At the DFT-r2SCAN level, TiTaGaN in P-6m2 shows a zz component of the Ti electric-field-gradient tensor in its principal axis system of 0.97 ×10²¹ V/m², an asymmetry parameter η of the Ti EFG tensor of 0.00, a Ti quadrupolar coupling magnitude of 5.82 MHz, a highest zero-field quadrupole resonance frequency of the Ti nuclei of 1.25 MHz, a zz component of the Ta electric-field-gradient tensor in its principal axis system of 9.77 ×10²¹ V/m² and an asymmetry parameter η of the Ta EFG tensor of 0.00.
According to DFT-r2SCAN, Y4InSi3 in Pmm2 has a Si–Si nearest-neighbor distance of 2.55 angstrom, a distance between the nearest indium and silicon atoms of 2.68 angstrom and a distance between the nearest yttrium and silicon atoms of 2.95 angstrom.
At the DFT-r2SCAN level, Ni7Ge8 in P2/m shows a volume-normalized absorption cross section of a small nanosphere in water (400–700 nm) of 16 μm²/μm³ and a volume-normalized absorption cross section of a small nanosphere in water (700–1350 nm) of 4.7 μm²/μm³.
At the DFT-r2SCAN level, Ca3Ag4Al4 in I-43m shows a bulk elastic modulus of 61 GPa.
At the DFT-HSE06 level, TlBrF in Pm shows a calculated band-gap energy of 2.51 eV.
At the DFT-r2SCAN level, BaNiGe3 in Cmcm shows a V/N of 20.5 Å³ per atom.
According to r2SCAN+U, KNiTc2O8 in C2/m has a N(E_F) of 0.27 per eV per atom.
According to r2SCAN+U, CaMnRuO6 in P312 has a worst-axis ρ_0λ of 97.9 ×10⁻¹⁶ Ω m² and a spin polarization of the current of -100 %.
At the DFT-r2SCAN level, Zr6Pt16Al7 in Fm-3m shows a V/N of 16.2 Å³ per atom.
According to r2SCAN+rVV10, Tl4TeSe5 in I4/m has a Tl 6s PDOS at E_F (states/eV/Tl atom) of 0.34, a Tl 6p PDOS at E_F (states/eV/Tl atom) of 0.12, a Te 5s PDOS at E_F (states/eV/Te atom) of 0.021, a Te 5p PDOS at E_F (states/eV/Te atom) of 0.35 and a Se 4p PDOS at E_F (states/eV/Se atom) of 0.56.
According to r2SCAN+U, maricite NaMnPO4 in Pnma has a dE_g/dP of 12.7 meV/GPa, a calculated change in band gap per unit volumetric strain of -1.19 eV, a calculated logarithmic volume derivative of the minimum direct bandgap of -1.07 eV, a logarithmic volume derivative of the magnetic moment of 0.06 and a bulk modulus B of 93.5 GPa.
At the DFT-r2SCAN level, YGa2Ge2 in P-3m1 shows an interband ε_2 averaged over 800–2500 nm of 21.
According to DFT-r2SCAN, La2Pd4AlSn in P-3m1 has a CIELAB lightness of 67, an a* of 9, a b* of 0.00 and a CIELAB chroma of 9.
According to DFT-r2SCAN, RbKAl2Sn2 in P4mm has an interband ε_2 averaged over 800–2500 nm of 3.6.
At the DFT-r2SCAN level, Ba3Ag2Sn9 in Immm shows an occupation n_5p per Sn atom of 2.9 and a Sn 5p-band center vs. E_F (occupied states) of -2.91 eV.
According to DFT-r2SCAN, YScW4 in F-43m has an occupation n_4d per Y atom of 2.2, an Y 4d-band center vs. E_F (occupied states) of -1.59 eV, an occupation n_3d per Sc atom of 1.7, a Sc 3d-band center vs. E_F (occupied states) of -1.20 eV, an occupation n_5d per W atom of 5.0 and a W 5d-band center vs. E_F (occupied states) of -1.92 eV.
At the DFT-r2SCAN level, Y2Pd3AlSi4 in P-4m2 shows a reflectance at 450 nm of 46 %, a reflectance at 550 nm of 49 %, a reflectance at 633 nm of 47 % and a reflectance at 650 nm of 47 %.
According to DFT-r2SCAN, Ba2CaCu4O8 in Cmmm has a N(E_F) of 0.23 per eV per atom.
At the DFT-r2SCAN level, TaNb14Al in P4/mmm shows a plasma frequency of 5.67 eV, an RMS Fermi velocity of 4.32 ×10⁵ m/s, a ρ_0λ product of 6.97 ×10⁻¹⁶ Ω m², an ω_p,min of 5.64 eV, a maximum Drude plasma frequency of 5.73 eV and a resistivity–mean free path product along the best axis of 6.80 ×10⁻¹⁶ Ω m².
At the r2SCAN+U+rVV10 level, ZnMn2Cl6 in C2/c shows a θ_CW of -37 K.
According to DFT-r2SCAN, YAu2Zn2 in I4/mmm has a mean Y Bader volume of 15.6 Å3, a mean Au Bader volume of 25.9 Å3 and a mean Zn Bader volume of 14.4 Å3.
At the r2SCAN+rVV10 level, Ca4GeBr5 in C2/m shows a Ge local moment of 0.06 μB.
At the r2SCAN+rVV10 level, C8H4F4N2O in P-1 shows a mean C Bader volume of 7.6 Å3, a mean H Bader volume of 5.5 Å3, a mean O Bader volume of 17.7 Å3, a mean N Bader volume of 11.9 Å3 and a mean F Bader volume of 15.6 Å3.
According to DFT-r2SCAN, Sm2InGe2 in P4/mbm has an imaginary part of the dielectric constant due to interband transitions at 0.5 eV of 30, an imaginary part of the dielectric constant due to interband transitions at 0.75 eV of 23, an imaginary part of the dielectric constant due to interband transitions at 1 eV of 26, an imaginary part of the dielectric constant due to interband transitions at 1.25 eV of 28, an imaginary part of the dielectric constant due to interband transitions at 1.5 eV of 24 and an imaginary part of the dielectric constant due to interband transitions at 2 eV of 25.